Calculated properties

| formula | space group | case | method | remark | result | measured |
|---|---|---|---|---|---|---|
| InAlSc2Se6 | Cm, monoclinic | - | PET-MAD-S 1.6+D3(BJ) (machine-learned potential) | doubtful: the cell and its end members may not have kept one structure | mixing energy relative to ScInSe3 and ScAlSe3 in the Cmc21 structure 4.239 meV per atom | - |
| Ni2SiO4 | Fd-3m | H substituting for O, 12.5% H | DSH | - | calculated gap between the highest occupied and lowest unoccupied levels 2.185 eV; total spin magnetic moment of the cell 7 μ_B; largest local magnetic moment (spin contribution) 1.840 μ_B | - |
| Mo2RuVO10 | P4, tetragonal | v(Mo)⁰ defect, 28-atom cell | PBEsol+DMFT | - | largest persistent d-electron local moment in the paramagnet 0.464 μ_B; maximum instantaneous local moment of a d shell 1.636 μ_B | - |
| SnGa4In3Ba2 | P-4m2, tetragonal | In(Ga)⁰ defect (site 3 of 3), 30-atom cell, from the pure elements | SG4 | doubtful: it includes the strain energy of another functional's geometry | formation enthalpy 0.10 eV | - |
| stibnite Sb2S3 | Pnma | Br substituting for S (3-fold site), 1 in 24 | HSE06+D3(BJ) | - | calculated largest eigenvalue gap in the neighborhood of the Fermi level 1.422 eV; calculated gap between the highest occupied and lowest unoccupied levels 0.000 eV | undoped Sb2S3 (Pnma): band gap 1.7 eV (0 K) |
| Pb4S3Te | Pm, monoclinic | - | HLE17 | - | calculated largest eigenvalue gap in the neighborhood of the Fermi level 1.143 eV; calculated gap between the highest occupied and lowest unoccupied levels 1.143 eV | - |
| NiAs-type TiSe | P63/mmc | Ir substituting for Ti, 1 in 18 | PBEsol | - | substitution energy 3.55 eV | - |
| Tl2CuAgCl6 | I4/mmm, tetragonal | Tl(Cl)⁰ defect (site 2 of 2), 30-atom cell, from the pure elements | PBEsol | doubtful: the cell's symmetry or starting geometry may have kept it from a lower structure | formation enthalpy 0.22 eV | - |